crystal, symmetry, case, method, remark, result
RuNi3, "Pm-3m, cubic", -, WC, -, volume 11.2 Å³ per atom
Fe3Ir4Si, I4/mmm, -, DFT-PBEsol, not the ground state, bulk modulus 246 GPa
monoclinic BaBiO3, "C2/m, monoclinic", +3% strain applied along the [001] axis, PET-OMat-S (machine-learned potential), -, "energy relative to the unstrained cell 6.490 meV/atom; uniaxial stress, positive in tension 4.170 GPa"
Ru4FeAl3, "P4/mmm, tetragonal", -1.5% strain applied along the [001] axis, DFT-PBEsol, -, volume 12.9 Å³ per atom